DFT results

* Cu3F12K2Mg (#166): DFT-r2SCAN closest Cu–F contact distance 1.87 Å, closest Mg–F contact distance 1.97 Å, closest K–F contact distance 2.83 Å
* GaPd9V2 (#123): DFT-r2SCAN closest V–Pd contact distance 2.69 Å, closest Pd–Ga contact distance 2.73 Å, distance between nearest palladium atoms 2.73 Å
* C4H8N6O2 (#14): r2SCAN+rVV10 closest H–N contact distance 1.01 Å, closest C–H contact distance 1.11 Å, closest C–O contact distance 1.25 Å, closest C–N contact distance 1.31 Å
* Ac4O19Tc6 (#197): DFT-r2SCAN closest Tc–O contact distance 1.97 Å, closest Ac–O contact distance 2.58 Å
* AgSSeY (#35): DFT-r2SCAN closest Ag–S contact distance 2.64 Å, closest Ag–Se contact distance 2.69 Å, closest Y–S contact distance 2.76 Å
* Na2H2S (I4/mmm): DFT-r2SCAN distance between nearest hydrogen atoms 0.75 Å, closest Na–H contact distance 2.68 Å, closest H–S contact distance 2.84 Å
* Ba3RhC4 (C2/m): DFT-r2SCAN distance between nearest carbon atoms 1.29 Å, closest Rh–C contact distance 1.98 Å, closest Ba–C contact distance 2.91 Å
* PbPtO2 (Imma): DFT-r2SCAN closest Pt–O contact distance 2.04 Å, closest Pb–O contact distance 2.38 Å
* CrTiV (#38): DFT-r2SCAN distance between nearest chromium atoms 2.39 Å, closest V–Cr contact distance 2.42 Å, closest Ti–Cr contact distance 2.76 Å, closest Ti–V contact distance 2.77 Å
* In3NpSc2Se6 (#12): r2SCAN+rVV10 closest Sc–Se contact distance 2.72 Å, closest Np–Se contact distance 2.89 Å, closest In–Se contact distance 3.15 Å
* Ac6O12Re (#148): DFT-r2SCAN closest Re–O contact distance 1.95 Å, closest Ac–O contact distance 2.42 Å
* Br7PaTl3 (#8): r2SCAN+rVV10 closest Pa–Br contact distance 2.79 Å, closest Tl–Br contact distance 3.08 Å
* D022 Pd3Tl: DFT-r2SCAN distance between nearest palladium atoms 2.82 Å, closest Pd–Tl contact distance 2.82 Å
* TiVMoCo (F-43m): DFT-r2SCAN closest Ti–Mo contact distance 2.60 Å, closest V–Co contact distance 2.60 Å, closest V–Mo contact distance 2.60 Å
* BiCoSc3 (#11): DFT-r2SCAN closest Sc–Co contact distance 2.44 Å, closest Sc–Bi contact distance 3.05 Å
* TiTaSbO6 (P-1): DFT-r2SCAN closest Ti–O contact distance 1.78 Å, closest Ta–O contact distance 1.84 Å, closest Sb–O contact distance 2.01 Å
* Y7C2Bi3 (Cmmm): r2SCAN+rVV10 closest Y–C contact distance 2.41 Å, closest Y–Bi contact distance 3.31 Å
* Sr3Rh3Ga8 (Immm): DFT-r2SCAN closest Rh–Ga contact distance 2.52 Å, closest Sr–Ga contact distance 3.14 Å
* AcCl6KPb (#102): r2SCAN+rVV10 closest Ac–Cl contact distance 2.88 Å, closest Pb–Cl contact distance 2.88 Å, closest K–Cl contact distance 3.01 Å
* Ga3Ir2RhZn3 (#189): DFT-r2SCAN closest Rh–Ga contact distance 2.53 Å, closest Ir–Ga contact distance 2.55 Å, closest Ir–Zn contact distance 2.66 Å
* ZrCu4Zn4 (I4/mmm): DFT-r2SCAN distance between nearest copper atoms 2.52 Å, distance between nearest zinc atoms 2.66 Å, closest Zr–Cu contact distance 2.73 Å
* Cl7MoTl3 (#8): r2SCAN+U+rVV10 closest Mo–Cl contact distance 2.37 Å, closest Tl–Cl contact distance 2.83 Å
* Cs2InCmI6 (#225): r2SCAN+rVV10 closest curium–iodine separation 3.05 Å, closest In–I contact distance 3.25 Å, closest Cs–I contact distance 4.46 Å
* Y4Bi2TeSe (P2/m): r2SCAN+rVV10 closest Y–Se contact distance 2.99 Å, closest Y–Bi contact distance 3.05 Å, closest Y–Te contact distance 3.07 Å